{"formula": "AlTeSe", "sg": "P1", "case": "on the lattice of ScTeSe", "xc": "PET-MAD-S 1.6 (machine-learned potential)", "remark": "without LO-TO splitting", "highest optical phonon frequency at Γ [cm-1]": 364}
{"formula": "Ti5Co", "sg": "Cmmm", "xc": "MACE-MPA-0 (machine-learned potential)", "compression modulus [GPa]": 123}